Formula	Case	Functional	Remark	Binding energy of the Cl 2p3/2 photoemission line (zero at the Fermi level, calibrated using one measured line) [eV]
Ir(111) surface with a 1/4 ML (2×2) oxygen overlayer in fcc hollow sites	Cl atom (bonded to Al, and to Ir of the surface) of intact adsorbed AlCl3, surface coverage 0.98 nm⁻²	RPBE ΔSCF on r2SCAN+rVV10 geometries	its lab check passed, but had no case like this	198.57